Computed values

When HfZrN2 in P4/nmm is calculated with GGA-PBE, the electronic DOS in a window of about ±0.2 eV centered on the Fermi energy is 0.313 states/eV per atom.

When Co2NiAg in P3m1 (-0.5% uniaxial strain along [0001]) is calculated with EAM (force field), the V/N is 12.7 Å3/atom.